First-principles data

Task: estimate the LDA result for CdZn3Mg4S8 [C2].
Answer: cell volume per atom 21.3 A^3/atom

Task: estimate the SevenNet-0+D3(BJ) (machine-learned potential) result for C6H8N2O4S [P21/m].
Answer: cell volume per atom 9.8 A^3/atom

Q: What does PBEsol give for CuAgCo2 [P4mm]?
A: The N(E) within ~0.2 eV of EF is 0.723 states/eV per atom, the Fermi-surface average of vF is 3.762 10⁵ m/s, the DOS spin polarization near EF is -54.93 %, the largest atomic spin magnetic moment is 1.595 Bohr magnetons, the atomic orbital magnetic moment (most magnetic element) is 0.059 Bohr magnetons and the Voigt–Reuss–Hill shear modulus is 67.36 GPa.

Q: What does rev-vdW-DF2 give for alpha-selenium(IV) oxide (pressurized to 4.5 GPa)?
A: The photon energy at which the absorption coefficient reaches 10 μm⁻¹ is 3.695 eV, the reflectance at 589 nm is 17.94 %, the optical constant n at 589 nm is 2.470, the extinction coefficient k at 589 nm is 0.000, the optical constant n at 193 nm is 1.780 and the extinction coefficient k at 193 nm is 1.635.
When SeO2 (P42/mbc) at ambient pressure is measured, the refractive index is 1.76 (at 589 nm).

Q: What does MACE-MPA-0 (machine-learned potential) give for GaFe2Ti [P4/mmm] (remark: without LO-TO splitting)?
A: The top zone-centre optical mode is 269 cm⁻¹.

Q: What does PBEsol give for Ba2CdReO6 [Fm-3m]?
A: The calculated bandgap energy is 0.00 eV.

Task: estimate the PBEsol result for BiInHf6 [Pm-3].
Answer: K0 114 GPa

Task: estimate the PET-MAD-S 1.6 (machine-learned potential) result for WAs2 [C2/m] (+1.2% biaxial strain in the (100) plane).
Answer: cell volume per atom 17.4 A^3/atom